We ran AM05 on Au substituting for Ni (site 2 of 2) in Ni2AgCuIn8 in P422 (1 in 4) and found that its electronic density of states near the Fermi level (within about 0.4 eV) is 0.433 states/eV per atom.

We ran HSE on neutral fluorine at an interstitial site in AlAsGa3N3 in Cm (32-atom cell) and found that its electronic density of states near the Fermi level (within about 0.4 eV) is 0.045 states/eV per atom.